Simulation summary

HISS gives an O vacancy filled by one H in amorphous InGaZnO4 (remark: a learned potential made the glass; not checked against measurements; leaves out sites that trap nothing; some of its traps are shallow in r2SCAN, and may ionise in a larger cell) a standard deviation over sites of the Fermi level at which charge states +1 and -1 have equal formation energy of 0.26 eV and a SD of the (+1/-1) CTL over sites, with any downhill hop taken in both charge states of 0.27 eV.

HISS gives N on O's site in amorphous In-Zn oxide (In:Zn = 1:3) (remark: a learned potential made the glass; not checked against measurements, and a related check on crystals missed; a single hole may be bound too weakly) a standard deviation over sites of the Fermi level at which charge states +1 and 0 have equal formation energy of 0.42 eV, a standard deviation over sites of the Fermi level at which charge states 0 and -1 have equal formation energy of 0.33 eV, a standard deviation over sites of the (+1/0) transition level above the valence band maximum of 0.43 eV and a standard deviation over sites of the (0/-1) transition level above the valence band maximum of 0.34 eV.

r²SCAN predicts that F_O in amorphous In-Ga oxide (In:Ga = 1:5) (remark: a learned potential made the glass; not checked against measurements; some of its traps are shallow in r2SCAN, and may ionise in a larger cell) has a standard deviation over sites of the Fermi level at which charge states +1 and -1 have equal formation energy of 0.25 eV.

HISS gives H_i in a-In-Ga-Zn-O (In:Ga:Zn = 2:1:2) (remark: a learned potential made the glass; not checked against measurements; some of its traps are shallow in r2SCAN, and may ionise in a larger cell) a standard deviation over sites of the Fermi level at which charge states +1 and -1 have equal formation energy of 0.28 eV and a SD of the (+1/-1) CTL over sites, with any downhill hop taken in both charge states of 0.26 eV.

HSE06 (relaxed in HSE06) predicts that H interstitial in amorphous Ga-Zn-O (Ga:Zn = 1:2) (remark: a learned potential made the glass; not checked against measurements; the RPA puts such levels lower in energy) has a std. dev. among sites of the +1/-1 transition energy level (only hydride sites kept for q = -1) of 0.16 eV.

DD-PBE0 predicts that a V_O+2H complex in a-InGaZnO (In:Ga:Zn = 4:1:1) (remark: a learned potential made the glass; not checked against measurements) has a standard deviation over sites of the Fermi level at which charge states +2 and 0 have equal formation energy of 0.23 eV and a SD of the (+2/0) CTL over sites, with any downhill hop taken in both charge states of 0.20 eV.

HISS predicts that O interstitial in amorphous In-Zn-O (In:Zn = 1:5) (remark: a learned potential made the glass; not checked against measurements, and a related check on crystals missed) has a standard deviation over sites of the Fermi level at which charge states 0 and -2 have equal formation energy of 0.27 eV and a standard deviation over sites of the (0/-2) transition level above the valence band maximum of 0.21 eV.

r²SCAN gives interstitial H in amorphous Ga2O3 (remark: a learned potential made the glass; not checked against measurements; the RPA puts such levels lower in energy) a standard deviation over sites of the Fermi level at which charge states +1 and -1 have equal formation energy of 0.18 eV, a SD of the (+1/-1) CTL over sites, with any downhill hop taken in both charge states of 0.17 eV and a std. dev. among sites of the +1/-1 transition energy level (only hydride sites kept for q = -1) of 0.21 eV.